Calculated properties

With PBEsol, we obtain for GaB2P2Sb (space group P3m1) (remark: doubtful: the gap is so narrow that the bands may be crossed or inverted) a calculated band gap Eg of 0.11 eV. Calculations on BiPRb2Sn2 (space group P3m1, trigonal) with WC yield a calculated band gap Eg of 0.00 eV. With HSE06, we obtain for Cs2F6FeRb (space group I4/m, tetragonal) (ferromagnetically ordered) a calculated band gap Eg of 5.13 eV. Calculations on AlCr3Y2 (space group R-3m, rhombohedral) with PET-OMat-S (machine-learned potential) yield a formation energy of 0.14 eV per atom.